Calculated properties

α-Al2O3 (space group R-3c), Zn on Al's site next to interstitial Cu, charge +1, spin 1/2, about C1 symmetry, nucleus: Al with 6 O at 1.83 to 1.97 Å and 1 Cu at 2.28 Å, 2.28 Å from the atom with the most spin
functional: HSE06
remark: the isotropic part lacks core polarization
principal ²⁷Al hyperfine coupling of smallest magnitude: -3.21 MHz
intermediate-magnitude principal value of the ²⁷Al hyperfine tensor: -5.72 MHz
largest-magnitude principal value of the ²⁷Al hyperfine tensor: -6.25 MHz